Simulation summary

Compound  Space group  Case  Theory  Remark  Result
alpha-cristobalite SiO2 (101) surface carrying 4.9 × 10¹⁴ single silanols/cm²  -  band of the Si-O stretch of OH bonded to Si (mixed with the bend of OH bonded to Si; motion of the slab's own bonds; the lower in wavenumber of 2 such; 3 modes per cell) at the reacting site before the step Al-O-H* + HfCl4 → Al-O-HfCl3* + HCl (earlier: AlMe3 monomer binds at O-H and loses Me as CH4, then H2O replaces the grafted group's Me with OH, releasing CH4 (twice)), cell area 1.6 nm²  rev-vdW-DF2  -  average length of the bonds undergoing the stretching vibration 1.646 Å
hydroxylated monoclinic HfO2(001), with 7.6 bridging OH per nm²  -  O atom (bonded to Mo; accepting an H bond from O) of intact adsorbed MoO2Cl2, coverage 0.95 per nm²  PBEsol ΔSCF on r2SCAN+rVV10 geometries  its lab check passed, but had no case like this  O 1s BE (vs. E_vac of the adsorbate-free surface, one-point calibration to experiment) 536.56 eV; O 1s binding energy shift relative to the substrate peak 1.16 eV
rearranged form of amorphous Si3N4 with F and NH  -  one impact of a neutral 25 eV He atom, incident along the normal, aimed at a point 0.1 Å from the highest Si atom, on a line that passes 0.69 Å from F 0.6 Å above the top and 0.10 Å from Si 0.8 Å below the top, slab at 0 K, at the moment of the greatest force on the projectile  r2SCAN+rVV10 on r2SCAN geometries  not checked against measurements; one trajectory, not a mean; a learned potential made the glass  P.E. w.r.t. the resting slab and a non-interacting projectile 11.69 eV
layered hexagonal GaN co-doped with 12.5 cat% Sr and 12.5 cat% Ge, held flat  -  fully relaxed Ga36Sr6Ge6N48 supercell, one special quasi-random structure  r2SCAN+rVV10  -  effective coordination of Ga atoms 3.6; mean bond length around Ga 1.958 Å; effective coordination of Ge atoms 4.1; mean bond length around Ge 1.920 Å; effective coordination of Sr atoms 4.6; mean bond length around Sr 2.398 Å
gaseous Ge(OH)  -  name: hydroxogermanium  binary-encounter-Bethe (BEB) theory on G0W0 levels//ωB97X-D3(BJ)  not checked against measurements  electron collisional ionisation rate coefficient in a Maxwellian plasma with kT_e = 2 eV 6.9e-16 m³/s; electron collisional ionisation rate coefficient in a Maxwellian plasma with kT_e = 3 eV 3.3e-15 m³/s; electron collisional ionisation rate coefficient in a Maxwellian plasma with kT_e = 5 eV 1.4e-14 m³/s; electron collisional ionisation rate coefficient in a Maxwellian plasma with kT_e = 10 eV 5.4e-14 m³/s
InGaZnO4 (R3m) with B on 11.1% of the Zn sites (1.4×10²¹ cm⁻³)  -  crystal with Ga and Zn in separate layers, periodic array of neutral dopants, at the undoped r2SCAN lattice, site symmetry m, no spin-orbit coupling  r2SCAN meta-GGA  not checked against measurements; another form is close in energy, and other methods may prefer it  ratio of free-electron concentration to dopant concentration 1
gallium(III) nitride  -  La_Ga, defect charge +1, spin moment 1 μ_B, n_def = 1×10²⁰ cm⁻³, scattering by free carriers excluded, direction-averaged  PBEsol (partly with r2SCAN force constants) + T-matrix and Boltzmann transport  the same calculation in r2SCAN missed its lab check on dopants that give free carriers; the defect's scattering is probably a little low; leaves out scattering by the defect's spin or reorientation; rough, as its electronic state depends on the k-points; sensitive to a small gap between the defect's levels  κ_L at 200 K 90.8 W/m-K; κ_L at 400 K 60.5 W/m-K; κ_L at 600 K 46.5 W/m-K
(110) face of bare niobium  -  ordered monolayer of the phosphonic acid C12H27O3P (R-PO(OH)2 → RPO3H* + ½ H2, R = dodecyl), 4.34 molecules per square nanometre, with 1 in the computational cell  rev-vdW-DF2  not checked against measurements  average reaction energy per adsorbate (uncoated surface and gas as reference, negative = favourable) -4.00 eV; areal reaction energy ΔE/A (uncoated surface and gas as reference, ΔE < 0 favorable) -17.4 eV/nm²; work function of the unfunctionalized surface 4.68 eV
amorphous gallium-zinc oxide (1:2 Ga:Zn)  -  O atom (bonded to 4 Zn; 2.96 Å from the defect) at interstitial H (charge -1; as H on metal; nearest metals Zn at 1.6 Å, Zn at 1.8 Å, Ga at 3.2 Å, Ga at 3.4 Å and Zn at 3.5 Å)  LAK on r2SCAN geometries  such values missed their lab check; a learned potential made the glass; usually not the lowest form at this charge; includes a lasting rearrangement of the glass  ¹⁷O quadrupolar coupling constant C_Q -1.55 MHz
elemental silicon  -  S_Si–Ga_Si complex, charge 0, spin 1/2, about C3v symmetry, nucleus: Si with 4 Si at 2.36 Å, 4.5 Å from the atom with the most spin, mean of 3 alike  HSE06 hybrid DFT  probably depends on the cell's size; the isotropic part lacks core polarization  weakest principal silicon-29 hyperfine coupling -8.23 MHz; intermediate-magnitude principal value of the ²⁹Si hyperfine tensor -8.38 MHz; ²⁹Si A-tensor eigenvalue of greatest magnitude -8.45 MHz
CH3O adsorbed on Mo(321) precovered with 3.0 (CH3)3CN per nm²  -  1.67 nm² cell  rev-vdW-DF2  the layer has a lower arrangement that the search missed; the search may have missed a lower arrangement of the layer  shortest O-Mo distance (adsorbate O, surface Mo) 2.08 Å; C-H bond length of the adsorbed species 1.10 Å; C-O bond length of the adsorbed species 1.42 Å
clean (111) surface of iridium  -  band of the skeletal bend at C bonded to three C and Ru (mixed with the C-C stretch of CH2 bonded to two C; skeletal bend at CH bonded to two C and Ru; the lower in wavenumber of 2 such; one mode per cell) at the reacting site after the step Ru(EtCp)2 → C14H17Ru* + H* (Ru(EtCp)2 dissociates at a C-H bond of an ethyl's CH3), cell area 1.0 nm²  r2SCAN+rVV10  such values missed their lab check in r2SCAN+rVV10; the product may have lower forms  ω_harm 607 1/cm; harmonic wavenumber after deuteration (H → D) 550 1/cm
ordered Hf0.5Zr0.5O2  No. 7  N_O, O position, neighbour shell 2 Hf + 1 Zr averaging 2.11 Å, spin moment 1 μB at q = +2, 0 μB at q = +1, metastable at q = +2  r2SCAN meta-GGA  -  mass-weighted lattice relaxation ΔQ between the +2 and +1 charge states 2.82 amu^½ Å; largest shift in atomic position between the relaxed +2 and +1 charge states 0.24 Å
m-zirconium oxide  -  F_O–C_O complex, charge 0, spin 1/2, on the O site with 4 Zr at a mean 2.21 Å and the O site with 3 Zr at a mean 2.09 Å, about C1 symmetry, nucleus: O with 4 Zr at 2.15 to 2.30 Å, 2.59 Å from the atom with the most spin  DD-PBE0 on HSE06 geometries  this charge is never the stable one  ¹⁷O isotropic hyperfine coupling constant -21.5 MHz; anisotropic ¹⁷O hyperfine coupling constant b (A∥ = a + 2b) -9.63 MHz; oxygen-17 quadrupole coupling constant (QCC) -1.08 MHz; net unpaired spin inside the atomic Voronoi polyhedron 0.062 electrons
F diffusion along the coincidence interface of Rh(111) with Si-terminated 3C-SiC(111)  -  matched at 4:3 surface cells, rotated by 30°, SiC strained by 0.7% and 0.7%  r2SCAN meta-GGA  this method missed its lab check; an idealized interface  migration energy of the F–vacancy pair on Rh sites along [-101] 2.28 eV; migration energy of the F–vacancy pair on Rh sites along [1-21] 2.28 eV; F_i migration barrier, [-101] direction 1.05 eV; F_i migration barrier, [1-21] direction 1.05 eV
aluminium nitride  -  Pt_Al, charge +1, spin 1, about C3v symmetry, nucleus: Pt with 4 N at 2.03 to 2.05 Å, part of the defect and with the most spin  r2SCAN on HSE06 geometries  -  net unpaired spin inside the atomic Voronoi polyhedron 0.883 electrons
alpha-Al2O3  R-3c  Ga on Al's site next to Zn on Al's site, charge -1, atom: O with 2 Al at 1.80 to 1.88 Å, 1 Zn at 1.94 Å and 1 Ga at 2.00 Å, 1.9 Å from the defect  PBEsol ΔSCF on r2SCAN geometries  such values missed their lab check  O 1s core-level shift relative to the perfect crystal -0.84 eV
adsorbate-free rutile-type GeO2(110)  -  ordered monolayer of the amine C18H39N (R-NH2 → RNH2*, R = octadecyl)  BEEF-vdW on rev-vdW-DF2 geometries  not checked against measurements; sensitive to the slab's thickness; a small difference, which magnifies errors; at one density or more, not every molecule is bonded to the surface  energy change per molecule added on taking the packing density from 3.74 to 4.20 per nm² (negative if energy is released) -1.6 eV
near-interfacial O-site C in a heterostructure of amorphous Al2O3 on bixbyite-phase In2O3(001)  -  0.4 angstroms inside the Al2O3 (amorphous) from interface 1  TASK  one site in one model; includes a wider rearrangement of the stack; the same calculation in HSE06 missed its lab check  ε(+4/-2) − E_VBM of bixbyite In2O3 2.05 eV
wurtzite ZnO  P63mc  Cu on Zn's site next to a vacancy of O, net spin 1 μB at charge +2 and 0 μB at charge +1  r2SCAN meta-GGA  such barriers missed their lab check, and real ones can be far lower  electron capture barrier E_b (classical, CCD, initial charge state q = +2) 0.00 eV; Marcus barrier height for electron trapping at the defect with charge +2 0.00 eV; hole capture barrier E_b (classical, CCD, initial charge state q = +1) 0.00 eV; activation barrier for capture of a hole at charge +1, Marcus model 0.00 eV
an N vacancy near the interface of SiO2 on the polar faces of Al0.25Ga0.75N  -  5.8 Å into the Al0.25Ga0.75N from interface 2, the N face, (000-1), of Al0.25Ga0.75N against SiO2, at a site bonded to 2 Al + 2 Ga  r2SCAN meta-GGA  one site in one model; a metastable level in HSE06; includes a wider rearrangement of the stack; not converged with the cell's size; an unsure charge correction; the same calculation in HSE06 missed its lab check  ε(+3/+2) − E_VBM, Al0.25Ga0.75N 0.33 eV
one-third dissociated H2S monolayer on zinc-blende ZnS(110) (one molecule per surface Zn, fragments SH and H)  -  those unreacted S-H bonds that were held in place (6 per cell) around the step S-H* + SiMe3(NMe2) → S-SiMe3* + HNMe2, cell area 1.2 nm²  finite-field PBEsol  not checked against measurements; each bond is taken as a local mode  total IR int. of their str. modes (before step, out-of-plane E-field) 76 km/mol
interstitial B near the interface of HfO2/SiO2 on Si(001) (model 2)  -  0.0 Å into the amorphous SiO2 from interface 3, the second interface of SiO2 with HfO2, bonded to 2 O at charge +3, bonded to 2 Hf + 1 O at charge -1  HSE06 hybrid DFT  one site in one model; includes a wider rearrangement of the stack; the defect moves or rebonds away from this site; not converged with the cell's size; its depth differs with its charge; this method missed its lab check  effective U for charge state +2 -1.80 eV; effective U for charge state +1 5.10 eV
niobium-doped cubic SrTiO3 (space group Pm-3m), 6.25% Ti-site substitution, 1.0×10²¹ cm⁻³  -  periodically doped with neutral impurities, r2SCAN cell parameters from before doping, excluding SOC  LAK on r2SCAN geometries  not checked against measurements; forms that distort the whole host were lower  ΔE on doping of the lowest split VBM level -0.173 eV; spectral weight of the lowest sublevel of the split valence band edge 9 %; ΔE on doping of the 2nd-lowest split VBM level -0.060 eV; share of the valence-band-edge spectral weight in the second-lowest split level 90 %
reaction Ru(acac)3(g) + 5 O3(g) → Ru(s) + 6 CO2(g) + 9 CO(g) + 21/2 H2(g)  -  acac: acetylacetonate  RPBE//rev-vdW-DF2  this method missed its lab check, putting depositions too far uphill  reaction energy without zero-point or thermal corrections -26.20 eV; free energy of reaction, ΔG_r, at 200 °C and a partial pressure of 1 bar for each gas -41.51 eV; free energy of reaction, ΔG_r, at 300 °C and a partial pressure of 1 bar for each gas -44.19 eV; free energy of reaction, ΔG_r, at 400 °C and a partial pressure of 1 bar for each gas -46.88 eV
clean (100) surface of copper  -  surface Cu atom (bonded to 8 Cu, and to F of the adsorbate; 0.1 Å above the adsorbate-free surface's top heavy atom; one of 4 alike) beside reacted F2 (split into 2 × F (on Cu)), at a coverage of 0.99/nm²  RPBE ΔSCF on r2SCAN+rVV10 geometries  its lab check passed, but had no case like this; other products may be lower  binding energy of the Cu 2p3/2 photoemission line (zero at the Fermi level, calibrated using one measured line) 932.17 eV; Cu 2p3/2 binding energy shift relative to the substrate peak -0.64 eV
amorphous Ga2O3  -  Ga atom (bonded to 4 O; 2.43 Å from the defect) at interstitial H (charge -1; as a hydroxyl; nearest metals Ga at 2.4 Å, Ga at 2.6 Å, Ga at 3.0 Å, Ga at 3.4 Å and Ga at 3.4 Å)  HSE06 on r2SCAN geometries  such values missed their lab check; a learned potential made the glass; metals trap two of the electrons; includes a lasting rearrangement of the glass  ⁷¹Ga quadrupole coupling constant (C_Q) 16.1 MHz